Within DFT (r2SCAN), the (001) face of W5Ta6Ti [Immm, no. 71] is found to have a surface formation energy of 2.89 J/m2.

The (101) face of Ta2Fe2LaSr3O12 [P1, no. 1] was studied in DFT (r2SCAN), where its surface formation energy equals 1.16 J/m2.